DFT results

1. α-cristobalite SiO2(101) surface with a single-silanol density of 4.9 nm⁻², reaction Fe(CO)5 → Fe(CO)4* + CO (neutral ligand's displacement), periodic surface cell, 1.63 nm²: r2SCAN+rVV10 d(Fe–O) at the TS (bond formed) 2.38 angstrom, R(Fe-C) in the transition-state geometry, bond broken 2.40 angstrom, lower bound on the imaginary frequency of the transition state 189 cm^-1
2. amorphous indium zinc oxide with an atomic In:Zn ratio of 1:2, O atom (bonded to 2 In and 2 Zn; 2.83 Å from the defect) at interstitial H (charge -1; as a hydroxyl; nearest metals In at 2.5 Å, In at 2.6 Å, In at 2.8 Å, In at 2.9 Å and In at 3.3 Å): LAK on r2SCAN geometries (remark: such values missed their lab check; a learned potential made the glass; metals trap two of the electrons, and in HSE06 such forms are almost never as stable as charge +1; includes a lasting rearrangement of the glass) nuclear quadrupole coupling constant C_Q of ¹⁷O -0.90 MHz